{"compound": "Sc8Ge3BiTe4", "space_group": "R-3m", "system": "Si substituting for Ge, 1 in 6", "method": "r2SCAN meta-GGA", "substitution energy [eV]": 0.43}
{"compound": "β-niobium hemicarbide", "system": "B substituting for C (site 2 of 2), 1 in every 9 substituted", "method": "MACE-MPA-0 (machine-learned potential)", "substitution energy [eV]": 0.57}
{"compound": "Bi2O2Te", "space_group": "I4/mmm", "system": "Pt substituting for Bi, 1 in 10", "method": "HSE06 hybrid DFT", "substitution energy [eV]": 0.69}
{"compound": "W3MoS5Te3", "space_group": "Pm", "system": "Cl substituting for S (site 4 of 5), 1 in 10", "method": "rVV10", "substitution energy [eV]": 1.03}